First-principles data

1. tetragonal AlHgZn [P4/nmm]: optPBE-vdW (remark: doubtful) average DOS within approximately ±0.4 eV of the Fermi level 0.321 states/eV per atom
2. cubic GeZn₂ [Fm3̄m]: r²SCAN average DOS within approximately ±0.4 eV of the Fermi level 0.195 states/eV per atom, highest Γ-point phonon frequency of the simulation cell 199.1 cm^-1
3. Mg5TaO6 [C2/m]: HSE (remark: doubtful: a missing or small moment may come from starting with too little spin, or none) average DOS within approximately ±0.4 eV of the Fermi level 0.217 states/eV per atom
4. TiZr3SSe7 [P3m1]: DFT-LDA average DOS within approximately ±0.4 eV of the Fermi level 0.264 states/eV per atom
5. orthorhombic CaCdCu₄O₆ [Pmm2]: PBEsol+D3(BJ) average DOS within approximately ±0.4 eV of the Fermi level 0.292 states/eV per atom
6. hexagonal C₂MoN₄Zr₅ [P6̄m2]: HSE average DOS within approximately ±0.4 eV of the Fermi level 0.279 states/eV per atom
7. BaSrIn2O6 [Fm-3m]: SOGGA average DOS within approximately ±0.4 eV of the Fermi level 0.809 states/eV per atom, isotropic shear modulus μ (Hill approximation) 51.22 GPa, Young's modulus E in the Hill approximation 133.6 GPa, highest Γ-point phonon frequency of the simulation cell 682.2 cm^-1, polycrystalline Poisson's ratio ν (Hill average) 0.305, speed of sound (longitudinal, polycrystalline) 5.370 km/s
8. cubic discandium carbide [Fd3̄m]: optB88-vdW average DOS within approximately ±0.4 eV of the Fermi level 0.776 states/eV per atom
9. tetragonal Ir₃Si [I4/mcm]: DFT-LDA average DOS within approximately ±0.4 eV of the Fermi level 0.618 states/eV per atom
10. orthorhombic Ag₃CaGa₂ [Cmmm]: rVV10 average DOS within approximately ±0.4 eV of the Fermi level 0.369 states/eV per atom
11. Ag3AuIn8 [Pm-3m]: OFR2 average DOS within approximately ±0.4 eV of the Fermi level 0.365 states/eV per atom
12. La4Ga2Si3Ge3 [C2]: GGA-PBEsol average DOS within approximately ±0.4 eV of the Fermi level 0.430 states/eV per atom, highest Γ-point phonon frequency of the simulation cell 413.1 cm^-1, mixing energy relative to La₂GaSi₃ and La₂GaGe₃ in the Imm2 structure 3.764 meV atom⁻¹
13. InAlP2 [C2/m]: r²SCAN average DOS within approximately ±0.4 eV of the Fermi level 0.395 states/eV per atom
14. orthorhombic CrTa₃VW [Imm2]: r²SCAN average DOS within approximately ±0.4 eV of the Fermi level 1.052 states/eV per atom, highest Γ-point phonon frequency of the simulation cell 260.8 cm^-1, mixing energy relative to Ta₄WCr and V₄WCr in the P4/mmm structure 35.88 meV atom⁻¹
15. tetragonal AuCu₂NiSn₈ [I4/mmm]: N12 average DOS within approximately ±0.4 eV of the Fermi level 0.428 states/eV per atom
16. monoclinic FMgO₄Ru [C2/m]: rev-vdW-DF2 average DOS within approximately ±0.4 eV of the Fermi level 0.495 states/eV per atom, degree of spin polarisation around EF 39.45 %, highest spin moment of any atom 0.501 μB
17. monoclinic ScSe₂ [C2/m]: AM05 average DOS within approximately ±0.4 eV of the Fermi level 0.334 states/eV per atom
18. monoclinic Ru₅Si [P2/m]: HSE average DOS within approximately ±0.4 eV of the Fermi level 0.737 states/eV per atom
19. monoclinic Hf₂N₆Ti₃Zr [C2/m]: DFT-LDA average DOS within approximately ±0.4 eV of the Fermi level 0.394 states/eV per atom
20. rhombohedral Au₈F₆Se [R3̄], on the lattice of Au8SF6: r²SCAN+D3(BJ)-ATM average DOS within approximately ±0.4 eV of the Fermi level 0.154 states/eV per atom
21. B1 scandium monosulphide: HSEsol average DOS within approximately ±0.4 eV of the Fermi level 0.393 states/eV per atom
22. monoclinic CsNSb [C2/m]: HSEsol (remark: doubtful: the cells may differ in a second way, such as a distortion that only some of them made, so their differences needn't come from the stated change) average DOS within approximately ±0.4 eV of the Fermi level 0.441 states/eV per atom
23. triclinic Al₃GeIn₃Sc₃Sn₂ [P1̄]: OFR2 average DOS within approximately ±0.4 eV of the Fermi level 0.433 states/eV per atom
24. monoclinic AuCa₄Cu₃Ga₂ [Cm]: HSE12s average DOS within approximately ±0.4 eV of the Fermi level 0.380 states/eV per atom, mixing energy relative to Ca₂Cu₂Ga and Ca₂Au₂Ga in the Immm structure -10.41 meV atom⁻¹
25. tetragonal Sc₄ZnZr [P4/mmm]: DFT-LDA average DOS within approximately ±0.4 eV of the Fermi level 1.369 states/eV per atom
26. tetragonal cobaltous sulfide [P4/nmm]: r²SCAN average DOS within approximately ±0.4 eV of the Fermi level 0.614 states/eV per atom, degree of spin polarisation around EF 37.40 %, highest spin moment of any atom 0.539 μB
27. tetragonal In₄Sb₃Se [I4̄2m]: GAM average DOS within approximately ±0.4 eV of the Fermi level 0.299 states/eV per atom
28. W3Ta [R-3m]: DFT-LDA average DOS within approximately ±0.4 eV of the Fermi level 0.407 states/eV per atom
29. triclinic ScTe₂ [P1̄]: r²SCAN average DOS within approximately ±0.4 eV of the Fermi level 0.129 states/eV per atom, highest Γ-point phonon frequency of the simulation cell 243.1 cm^-1
30. monoclinic ordered Ba₀.₅Sr₀.₅LaZn₂Si₂ [C2/m]: SOGGA average DOS within approximately ±0.4 eV of the Fermi level 0.463 states/eV per atom, mixing energy relative to BaLaZn₂Si₂ and SrLaZn₂Si₂ in the P3̄m1 structure 4.140 meV atom⁻¹
31. CaZn2Bi2 [C2/m]: rMS-RPBEl average DOS within approximately ±0.4 eV of the Fermi level 0.088 states/eV per atom
32. orthorhombic Al₃Fe₂Mn [Cmmm]: GGA-PBEsol average DOS within approximately ±0.4 eV of the Fermi level 0.946 states/eV per atom, degree of spin polarisation around EF 15.62 %, highest Γ-point phonon frequency of the simulation cell 404.3 cm^-1, highest spin moment of any atom 1.913 μB